Calculated properties

With HSE06@PBE, we obtain for ordered W0.75Mo0.25O3 (space group Pmm2) (-3% uniaxial strain along [001]) a computed bandgap energy of 2.00 eV.
With GW (G0W0 from PBE), we obtain for Al3P2As (space group P3m1) (+2.25% shear strain between [11-20] and [1-100]) a computed bandgap energy of 1.89 eV.
With HSE06@PBE, we obtain for HfSrSe3 (space group P4mm) a computed bandgap energy of 1.18 eV.
With DFT-LDA, we obtain for Pt3PdSi4 (space group Amm2) a computed bandgap energy of 0.00 eV.
Calculations on zincblende GaN (space group F-43m) with HSE06@PBE yield a computed bandgap energy of 2.74 eV. Measurements on it find a band gap of 3.23 eV (β, 300 K, direct).
With DFT (PBE), we obtain for α′-FeCo a computed bandgap energy of 0.00 eV. When FeCo (phase not stated) is measured, the band gap is 0 eV (metallic, no gap).
Calculations on Ti3SrPb2O9 (space group Amm2) (on the lattice of Ba2SrTi3O9) with PBEsol+U yield a computed bandgap energy of 2.44 eV.
With DFT-LDA, we obtain for GeTaCSn (space group R3m) a computed bandgap energy of 0.00 eV.
Calculations on Sn2Au2NiIn (space group Immm) with DFT (PBE) yield a computed bandgap energy of 0.00 eV.
With DFT (PBEsol), we obtain for CaPbHfTiO6 (space group Pm) (at 6 GPa) a computed bandgap energy of 2.14 eV.
Calculations on a sheet of GeSe with HSE06@PBE yield a computed bandgap energy of 2.97 eV.
Calculations on MoCSi (space group I4mm) with DFT (PBE) yield a computed bandgap energy of 0.00 eV.
With GW (G0W0 from PBE), we obtain for HfO2 (space group P42/nmc) a computed bandgap energy of 6.15 eV. In the lab, HfO2 (amorphous) shows a band gap of 5.7 eV (electron energy loss spectroscopy).
With DFT-LDA, we obtain for CdPbCl4 (space group P4/mmm) a computed bandgap energy of 1.76 eV.
Calculations on ordered Sc0.5In0.25Al0.25N (space group Pmmm) (+1.5% biaxial strain in the (001) plane, other dimensions held) with r2SCAN0 yield a computed bandgap energy of 3.02 eV.
Calculations on HgZnSe2 (space group P3m1) with mBJ yield a computed bandgap energy of 0.92 eV.
With GFN1-xTB (tight binding), we obtain for ordered Ge0.25Si0.75C (space group R3m) (at 10 GPa) a computed bandgap energy of 0.00 eV.
With DFT (PBE), we obtain for a sheet of AlLiCl4 (on the lattice of LiGaCl4) a computed bandgap energy of 4.56 eV.
With DFT (PBEsol), we obtain for TaNb5N6 (space group Imm2) (-3% uniaxial strain along [001], other dimensions held) a computed bandgap energy of 0.00 eV.
With GW (G0W0 from PBE), we obtain for C3Si (space group P3m1) (+2.4% shear strain between [0001] and [1-100]) a computed bandgap energy of 2.00 eV.
Calculations on VTiSi4 (space group F222) (+1% biaxial strain in the (100) plane) with DFT (PBE) yield a computed bandgap energy of 0.00 eV.
With DFT-LDA, we obtain for AlB2As3 (space group P-3m1) (at 1.5 GPa) a computed bandgap energy of 0.00 eV.
With r2SCAN meta-GGA, we obtain for TiSc5N6 (space group P-3m1) a computed bandgap energy of 0.00 eV.
Calculations on ScB3N4 (space group P-43m) with DFT-LDA yield a computed bandgap energy of 2.81 eV.